First-principles data

LuRu₂GeC (space group Cmcm) by HSE06 => volume 15.1 Å³ per atom